Calculated properties

## amorphous SiO2 with 4.1 OH per nm², band of the antisymmetric Si-O stretch of O bonded to Mo and Si (one mode per cell) at the reacting site after the step O-H* + (O)2MoCl3* → (O)3MoCl2* + HCl (earlier: MoCl5 binds at O-H and loses Cl as HCl, then the grafted group loses Cl as HCl to another O-H), 1.5 nm² cell
rev-vdW-DF2 results
remark: one small patch, and a learned potential made the glass; the product may have lower forms
bond length averaged over the stretching bonds: 1.685 angstrom

## HfO2 (Pca2_1, #29), In substituting for Hf, charge 0, spin 1/2, about C1 symmetry, nucleus: O with 2 Hf at 2.04 to 2.14 Å, 1 O at 2.32 Å and 1 In at 2.47 Å, with the most spin
r2SCAN on HSE06 geometries results
remark: a lower, rearranged state exists; the electron may be partly the host's own; in a test radical the isotropic part was over 25% off the all-electron value
¹⁷O isotropic hyperfine coupling constant: -67.1 MHz
¹⁷O anisotropic hfi parameter (A∥ − a)/2: -77.2 MHz